Calculated properties

According to r2SCAN meta-GGA, an O atom (bonded to 1 In and 2 Ga; 3.43 Å from the defect) at an O vacancy (charge +2; the missing O was bonded to 2 In and 1 Ga; nearest metals In at 2.6 Å, In at 2.6 Å, Zn at 2.8 Å, In at 2.9 Å and Ga at 3.1 Å) in non-crystalline InGaZnO4 formed by cooling at 270 kelvin per picosecond (remark: such values missed their lab check; a learned potential made the glass) has a ¹⁷O quadrupolar coupling constant C_Q of 4.62 MHz and a η_Q of 0.88.